DFT results

At the HSE06 level, rhombohedral B25In2P27 [R3m] (two solute atoms far from each other) shows a shortest In–In distance of 5.675 angstrom. According to LDA, the (11-20) surface plane of trigonal As2Be2LiNa [P-3m1] (film thickness 5.7 Å) (remark: doubtful: it includes the strain energy of another functional's geometry) has a surface energy per unit area of 0.9 J/m². At the PBEsol level, a substitutional aluminum impurity at the mercury site (Al_Hg) (site 3 of 3) in triclinic BeHg3S4 [P1] (1/12 substitution) (remark: doubtful: it relaxed to a cell whose proportions differ from the given one's by over 8%) shows a calculated widest band gap in the vicinity of the Fermi level of 0.482 eV and a calculated energy gap between occupied and unoccupied states of 0.000 eV. According to HSE06, the (110) surface plane of tetragonal ordered CoGa0.8Al0.2 [P4/mmm] (film thickness 6.0 Å) has a calculated bandgap of 0.0 eV. At the HISS+SOC level, the (100) surface of ScTaCo2Bi2 [Pmn21] (6.4 Å film) (remark: doubtful: it includes the strain energy of another functional's geometry) shows a surface energy per unit area of 1.7 J/m². According to r²SCAN, the (10-10) surface of CoPt2Ni3 [P-3m1] (6.8 Å film) has a workfunction of 4.9 eV. According to HSE06, the (101) surface of Tl2PtCl4Br2 [I4/mmm] (22.8 Å film) has a ⟨dNN⟩ of 2.597 angstrom, a slab thickness between the outermost nuclei of 20.75 angstrom and a minimum nearest-neighbour distance of 2.316 angstrom. At the WC level, a substitutional cadmium impurity at the silver site (Cd_Ag) (2-fold site) in triclinic AgSbS2 (silver antimony sulfide) [P-1] (1/8 substitution) (remark: doubtful: it includes the strain energy of another functional's geometry) shows a substitutional energy of 0.1 eV. According to HSE06, the (001) surface plane of orthorhombic ZnGeO3 (zinc metagermanate) [Pnma] (film thickness 10.0 Å) has a ⟨dNN⟩ of 1.894 angstrom, a slab thickness between the outermost nuclei of 9.217 angstrom and a minimum nearest-neighbour distance of 1.772 angstrom. At the PET-OMAD-S (machine-learned potential) level, monoclinic Ba4I5P [C2/m] shows a lowest Γ-point phonon frequency excluding acoustic modes (imaginary reported as negative) of 17.52 cm⁻¹. According to r²SCAN, Te substituting for As (site 1 of 3) in Al6PAs5 [C222] (1 in 10) has a substitutional energy of 1.5 eV. According to LDA, a substitutional sulfur impurity at the arsenic site (S_As) (site 4 of 7) in orthorhombic Al3As7Ga4 [Imm2] (1/14 substitution) has a calculated widest band gap in the vicinity of the Fermi level of 0.723 eV and a calculated energy gap between occupied and unoccupied states of 0.000 eV. At the HSE06 level, the (10-10) surface of GaAl2C [P63/mmc] (13.2 Å film) (remark: doubtful: it includes the strain energy of another functional's geometry) shows a surface energy per unit area of 1.5 J/m². According to r²SCAN, orthorhombic AlC3Nb6Si2 [Cmcm] has a calculated bandgap of 0.0 eV. At the HSE12s level, the (10-10) surface of MnAl6Si2 [P-62m] (5.9 Å film) shows a calculated bandgap of 0.0 eV. At the PBEsol level, the (100) surface plane of tetragonal PSiTa [P4/nmm] (film thickness 8.5 Å) shows a surface energy per unit area of 2.2 J/m². According to BEEF-vdW, a neutral Ag-on-Mo antisite (site 3 of 3) in Mo5Ag [C2/m] (36-atom cell, Ag-rich) (remark: doubtful: it includes the strain energy of another functional's geometry) has a formation energy of 1.4 eV. At the r²SCAN level, S substituting for N (site 1 of 3) in Ti4CrC2N3 [R3m] (1 in 12) shows a density of electronic states g(E) within roughly 0.4 eV on either side of the Fermi level of 0.289 states/eV per atom, a spin polarization near the Fermi level of -12.67 % and a maximum spin magnetic moment on a single atom of 2.492 μ_B. According to SCAN+rVV10, monoclinic Bi4S2Se3Te [Cm] (remark: doubtful: it includes the strain energy of another functional's geometry) has a mixing enthalpy with respect to C2/m Bi2Te2S and C2/m Bi2Se2S of 2.624 meV per atom. According to PBEsol, rhombohedral As5BGa2In2 [R3m] has an elastic constant C33 of 150.4 GPa, an elastic constant C44 of 32.75 GPa, a Poisson's ratio (Hill) of 0.284, a Vickers hardness (empirical model) of 5.124 GPa, a polycrystalline P-wave velocity of 4.540 km s⁻¹ and a speed of sound (shear waves, polycrystal) of 2.495 km s⁻¹. At the PBEsol level, a substitutional iron impurity at the copper site (Fe_Cu) in rhombohedral BaCu2Ni [R-3m] (1/16 substitution) shows a density of electronic states g(E) within roughly 0.4 eV on either side of the Fermi level of 0.648 states/eV per atom, a spin polarization near the Fermi level of -8.43 %, a M_tot per cell of 2.851 μ_B and a maximum spin magnetic moment on a single atom of 2.463 μ_B. According to PBEsol+D3, the (010) surface plane of monoclinic HgMgTe3Zn [Cm] (film thickness 8.9 Å) has an electron affinity χ of 3.8 eV. At the MACE-MPA-0 (machine-learned potential) level, a neutral Ba-on-Na antisite (8-fold site) in Na16Ba6N [Im-3m] (46-atom cell, from the pure elements) shows a formation energy of 0.3 eV. According to vdW-DF3-opt2, a substitutional tungsten impurity at the copper site (W_Cu) (site 2 of 2) in famatinite-type AsCu3Se4 (1/12 substitution) has a substitutional energy of 1.0 eV.